detailed balance with unit sticking on RPBE//rev-vdW-DF2 run on AlCl₃ adsorbed on the Mo(321) surface (remark: the same calculation in rev-vdW-DF2 missed its lab check on binding energies; some starts fell apart, so it may be short-lived) finished: log10 k_des(200 °C) in s⁻¹ = -6.3, log10 k_des(300 °C) in s⁻¹ = -2.3, log10 k_des(400 °C) in s⁻¹ = 0.4